Calculated properties

K2InBiI6 (Fm-3m) by AM05 → volume 49 Å³ per atom
Ba2NbSbTe6 (P-3m1) by PET-OMat-S (machine-learned potential) → volume 37 Å³ per atom
AlB3N4 (Imm2), P = 2 GPa by MACE-MPA-0+D3(BJ) (machine-learned potential) → volume 9 Å³ per atom
AlGa (P4/mmm), P = 4 GPa by DFT (LDA) → volume 15 Å³ per atom